Simulation summary

Task: estimate the SevenNet-l3i5 (machine-learned potential) result for Fe3Co3Ni (space group I4mm) (-1.2% biaxial strain in the (110) plane) (remark: doubtful: it relaxed to a cell whose proportions differ from the given one's by over 8%).
Answer: strain-induced change in total energy 3.688 meV/atom and mean biaxial stress (tension positive) -4.394 GPa